Calculations on corundum-type In2O3 (space group R-3c) with PBEsol+D3 (remark: doubtful: it includes the strain energy of another functional's geometry) yield an energy per atom referenced to the Ia3̄ structure of 19.91 meV atom⁻¹. Calculations on La2O3 (space group P6/mmm) with r²SCAN yield an energy per atom referenced to the Ia3̄ structure of 261.1 meV atom⁻¹. Calculations on Y2O3 (space group P21/m) with LDA (remark: doubtful: it includes the strain energy of another functional's geometry) yield an energy per atom referenced to the Ia3̄ structure of 64.54 meV atom⁻¹.